ordered Sr₀.₅Ca₀.₅F₂ [I4₁/amd]
functional: r2SCAN
ρ_calc: 3.82 g/cm³
energy relative to competing phases: 14 meV/atom
crystal binding energy relative to isolated atoms: 5.46 eV/atom

Be₇Se₂Br₁₀ [C222]
functional: PBE
ρ_calc: 3.82 g/cm³
energy relative to competing phases: 58 meV/atom
crystal binding energy relative to isolated atoms: 3.31 eV/atom

Hg₂GeSe₄ [I4̄]
functional: r2SCAN+rVV10
ρ_calc: 7.10 g/cm³
energy relative to competing phases: -13 meV/atom
crystal binding energy relative to isolated atoms: 2.62 eV/atom
experiment: density = 7.09 g/cm³ (tetragonal, low-temperature modification, direct experimental density, not X-ray)

alpha-Sr₂VO₄
functional: r2SCAN+U+rVV10
ρ_calc: 5.19 g/cm³
energy relative to competing phases: -18 meV/atom

VRu₂Be [Fm3̄m]
functional: r2SCAN
ρ_calc: 8.98 g/cm³
crystal binding energy relative to isolated atoms: 5.67 eV/atom
N(EF): 0.77 per eV per atom

Co₂F₇ [P1̄]
functional: r2SCAN
ρ_calc: 3.99 g/cm³
crystal binding energy relative to isolated atoms: 3.69 eV/atom

LaCuAs [P3], non-spin-polarized
functional: r2SCAN
ρ_calc: 6.40 g/cm³
crystal binding energy relative to isolated atoms: 4.66 eV/atom
N(EF): 0.245 per eV per atom

lithium fluoride [Amm2]
functional: r2SCAN
ρ_calc: 2.25 g/cm³
energy relative to competing phases: 53 meV/atom
crystal binding energy relative to isolated atoms: 4.35 eV/atom
experiment: LiF (Fm-3m): cohesive energy = 849 kJ/mol (298 K, enthalpy of atomization at 25 C); LiF (NaCl type, Fm-3m): density = 2.64 g/cm³